Calculated properties

When hexagonal Mn3Ge [P6_3/mmc] is calculated with LDA (VWN), the magnetization M is 1.69 μB per atom. As measured, Mn3Ge (D0_22, I4/mmm) has a saturation moment per atom of 0.23 μB (298 K, composition Mn3.4Ge).
When Ba2Sr2Mg4SiGe3 [I4mm] is calculated with PBEsol, the electronic density of states near the Fermi level (within about 0.4 eV) is 0.161 states/eV per atom, the modulus of rigidity (Hill average) is 27.77 GPa, the isotropic Young's modulus in the Voigt–Reuss–Hill (VRH) scheme is 67.53 GPa, the highest zone-center phonon frequency of the computed cell is 280.8 cm^-1, the mixing energy relative to BaSrMg2Si2 and BaSrMg2Ge2 in the P4mm structure is -0.450 meV atom⁻¹ and the Hill-averaged Poisson ratio is 0.216.